vdW-DF run on NaGeAs (R3m) finished: formation energy = -0.34 eV/atom
hybrid DFT (HSE06) run on Fr2SnCl4 (I4/mmm, #139) finished: formation energy = -1.64 eV/atom
OFR2 run on V3Ag4 (P6/mmm, #191) finished: formation energy = 0.30 eV/atom
DFT (PBEsol) run on TiV3C4 (Pm-3m, #221) finished: formation energy = -0.62 eV/atom
DFT (r2SCAN) run on MoCuNi2 (Pmm2, #25) finished: formation energy = 0.13 eV/atom
SevenNet-0 (machine-learned potential) run on MgLu2SiO6 (I4/m, #87) finished: formation energy = -3.11 eV/atom
MACE-MPA-0 (machine-learned potential) run on Hg7Sn (Fm-3m, #225) finished: formation energy = 0.04 eV/atom
r2SCAN+D3(BJ) run on RbZnSb (F-43m, #216) finished: formation energy = -0.10 eV/atom
DFT (r2SCAN) run on HfTiGe4 (Amm2) finished: formation energy = -0.44 eV/atom
MACE-MPA-0 (machine-learned potential) run on TaNi2In (Fm-3m, #225) finished: formation energy = -0.16 eV/atom
BEEF-vdW run on NbWMoC3 (Cm, #8) (remark: doubtful: it includes the strain energy of another functional's geometry) finished: formation energy = -0.17 eV/atom
DFT (r2SCAN) run on Ba2Se3 (Cmc21) finished: formation energy = -1.84 eV/atom
DFT (LDA) run on Ta2TiGeSi5 (C2, #5) (remark: doubtful: it includes the strain energy of another functional's geometry) finished: formation energy = -0.57 eV/atom
TPSS run on Ti3NbPdPt (I4/mmm, #139) (remark: doubtful: it includes the strain energy of another functional's geometry) finished: formation energy = -0.50 eV/atom
AM05 run on Hf2Cr3Mn (R-3m) finished: formation energy = -0.16 eV/atom
hybrid DFT (HSE06) run on CoNi2Al3 (P-3m1, #164) finished: formation energy = -0.57 eV/atom